DFT results

Crystal  Symmetry  System  Theory  Remark  N(E) within ~0.4 eV of EF [states/eV per atom]
PdMo2V3  P4/mmm, No. 123  niobium-for-vanadium substitution (next to 4 Mo, 4 Pd and 6 V), 1/12 substitution  HSE  -  0.638
Nb3WMo2  Imma  -  r2SCAN+SOC  -  0.671
HfZrTaSe6  Cm  -  DFT-LDA  -  0.365
Ga4Au3Ba2Ge  P-4m2, No. 115  -  vdW-DF-cx  -  0.487
In3Pd4Mg2  P-3m1, No. 164  gold-for-palladium substitution (14-fold site), 1/16 substitution  GGA-PBEsol  -  0.341
BiGa4Au3Sr2  C222, No. 21  palladium-for-gold substitution (5-fold site), 1/9 substitution  r²SCAN  -  0.373
CsTi5Se8  C2/m  Br substituting for Se (site 3 of 4), 1 in 16  r²SCAN  -  0.668
Co2VSi3  R3m, No. 160  nickel-for-cobalt substitution (next to 7 Si and 1 V), 1/8 substitution  MS1  -  0.379
VNb4TaC3  P1, No. 1  neutral carbon vacancy defect (next to 4 Nb and 2 Ta), 36-atom supercell  r²SCAN  doubtful: the average over energy may be far from the value at the Fermi level itself, and can even change the other way  0.471
Pd2BaSb2  P4/nmm, No. 129  bismuth-for-antimony substitution (4-fold site), 1/12 substitution  mBEEF  -  0.500
Al5Co2Ti  P2/m, No. 10  -  OFR2  -  0.613
beta-MoB  -  gold-for-molybdenum substitution, 12.5% Au substitution  GGA-PBEsol  -  0.432